Simulation summary

Sn$_{2}$Rh$_{2}$Sc (Pmmn) was studied in DFT (r2SCAN), where its density equals 8.48 g/cm3, its E$_{coh}$ per atom equals 5.06 eV per atom and its total DOS at the Fermi energy equals 0.297 per eV per atom.
Within DFT (r2SCAN), Al$_{2}$Be$_{18}$C$_{9}$N$_{2}$ (R3m) is found to have a density of 2.61 g/cm3 and an E$_{coh}$ per atom of 5.39 eV per atom.
Within DFT (r2SCAN), Ni$_{3}$ScB (Pm$\bar{3}$m) is found to have a density of 6.59 g/cm3, an E$_{coh}$ per atom of 5.24 eV per atom and a total DOS at the Fermi energy of 0.726 per eV per atom.
Within DFT-PBE, Cs$_{2}$SbCl$_{6}$ (Fm$\bar{3}$m) is found to have a density of 3.20 g/cm3, an energy relative to competing phases of -16 meV per atom, an E$_{coh}$ per atom of 2.84 eV per atom and a total DOS at the Fermi energy of 0.65 per eV per atom.
Within r2SCAN+U, V$_{2}$F$_{9}$ (P1) is found to have a density of 3.20 g/cm3 and an energy relative to competing phases of 29 meV per atom.
Experiment gives Mn4Ta2O9 (P-3c1) a density of 6.81 g/cm³ (hexagonal, Mn4Nb2O9 type, X-ray density). Mn4Ta2O9 (P-3c1) was studied in DFT (r2SCAN), where its density equals 6.93 g/cm3, its energy relative to competing phases equals -10 meV per atom and its E$_{coh}$ per atom equals 6.14 eV per atom.
ReRbNCl$_{5}$ (P$\bar{1}$) was studied in r2SCAN+rVV10, where its density equals 3.91 g/cm3, its energy relative to competing phases equals 46 meV per atom and its E$_{coh}$ per atom equals 3.71 eV per atom.
Within DFT (r2SCAN), ScRbS$_{2}$ (R$\bar{3}$m) is found to have a density of 3.32 g/cm3 and an E$_{coh}$ per atom of 4.67 eV per atom.